First-principles data

Crystal & Space group & Method & Result & measured \\
\hline
TbKTe₄ & P4/nbm & HSE06 & crystal density 5.71 g/cm³; formation energy with respect to competing phases -15 meV per atom & - \\
V₅Mg₈O₁₆ & P1 & r²SCAN+U & crystal density 3.98 g/cm³; formation energy with respect to competing phases 44 meV per atom & - \\
SnCa₃Se₄ & P4/mmm & optB86b-vdW & crystal density 4.40 g/cm³; formation energy with respect to competing phases 11 meV per atom & - \\
Cu7Mn11O24 & P1 & r²SCAN+U & crystal density 5.42 g/cm³; formation energy with respect to competing phases 24 meV per atom; N(EF) 0.06 per eV per atom & - \\
CoMg₂Sc₂ & I4/mmm & r²SCAN+rVV10 & crystal density 3.28 g/cm³; formation energy with respect to competing phases -9 meV per atom; energy of cohesion 3.60 eV per atom; N(EF) 0.28 per eV per atom & - \\
V₃SnO₉ & Cc & r²SCAN+U & crystal density 3.28 g/cm³; formation energy with respect to competing phases 38 meV per atom & - \\
gadolinium oxide (Gd₂O₃) & Ia3̄ & r2SCAN & crystal density 7.64 g/cm³; formation energy with respect to competing phases -473 meV per atom; energy of cohesion 7.03 eV per atom & density = 7.41 g/cm³ (cubic) \\
NiHo₂BaO₅ & Immm & r²SCAN+U & crystal density 8.28 g/cm³; formation energy with respect to competing phases 9 meV per atom & - \\
Cs₂GeTe₄ & Pnma & r2SCAN & crystal density 4.84 g/cm³; formation energy with respect to competing phases 8 meV per atom; energy of cohesion 2.77 eV per atom & Cs2GeTe4 (orthorhombic): density = 5.06 g/cm³ (single crystal, X-ray density from lattice parameters) \\
AgGe₃Te₄ & Pm & r²SCAN+rVV10 & crystal density 6.75 g/cm³; formation energy with respect to competing phases 27 meV per atom; energy of cohesion 3.21 eV per atom; N(EF) 0.34 per eV per atom & - \\
Cu₂Ni₃Ca & P6/mmm & revTPSS & crystal density 7.02 g/cm³; N(EF) 0.74 per eV per atom & - \\
ordered Mg₀.₂₅Zn₀.₇₅O & Cm & r2SCAN & crystal density 4.99 g/cm³; formation energy with respect to competing phases 25 meV per atom; energy of cohesion 4.11 eV per atom & - \\